First-principles data

Formula; Case; Method; Remark; Result
bare W(110); methanethiol adsorbed, 1.13 nm² cell; transition-state theory on optB88-vdW//r2SCAN+rVV10; not checked against measurements; "Arrhenius activation energy of molecular desorption at 250 °C 1.45 eV; log10 of the molecular desorption rate constant in s⁻¹ at 150 °C 0.1; log10 of the molecular desorption rate constant in s⁻¹ at 250 °C 3.4; log10 of the molecular desorption rate constant in s⁻¹ at 350 °C 5.6; log10 of the molecular desorption rate constant in s⁻¹ at 450 °C 7.2"
Cu(111) (clean surface); "tetrakis(dimethylamido)hafnium adsorbed on a full inhibitor layer of thiophene (bound by thiophene → C4H3S* + ½ H2; 4.7 per nm²), less one molecule per cell,, 1.48 nm² cell"; transition-state theory on optB88-vdW//r2SCAN+rVV10; "not checked against measurements; with estimated vibrations"; "Arrhenius activation energy of molecular desorption at 250 °C 0.90 eV; log10 of the molecular desorption rate constant in s⁻¹ at 150 °C 8.3; log10 of the molecular desorption rate constant in s⁻¹ at 250 °C 10.4; log10 of the molecular desorption rate constant in s⁻¹ at 350 °C 11.8"
amorphous Si3N4 with 4.3 NH2 and 4.3 NH per nm²; GeCl4 adsorbed, 1.16 nm² cell; transition-state theory on optB88-vdW//r2SCAN+rVV10; "not checked against measurements; includes a surface proton's move; one patch of a glass that a learned potential made; the slab has a lower form"; "Arrhenius activation energy of molecular desorption at 250 °C 1.06 eV; log10 of the molecular desorption rate constant in s⁻¹ at 150 °C 4.3; log10 of the molecular desorption rate constant in s⁻¹ at 250 °C 6.8; log10 of the molecular desorption rate constant in s⁻¹ at 350 °C 8.4; log10 of the molecular desorption rate constant in s⁻¹ at 450 °C 9.6"
amorphous HfO2 with 6.7 OH per nm²; "HfCl4 adsorbed on a full inhibitor layer of methanesulfonic acid (bound by MeSO3H + OH* → CH3SO3* + H2O; 4.2 per nm²), less one molecule per cell,, 1.19 nm² cell"; transition-state theory on ωB97M-V//r2SCAN+rVV10; "not checked against measurements; one patch of a glass that a learned potential made; the reference layer relaxed to a lower form; with estimated vibrations"; "Arrhenius activation energy of molecular desorption at 250 °C 1.35 eV; log10 of the molecular desorption rate constant in s⁻¹ at 150 °C 1.4; log10 of the molecular desorption rate constant in s⁻¹ at 250 °C 4.5; log10 of the molecular desorption rate constant in s⁻¹ at 350 °C 6.6"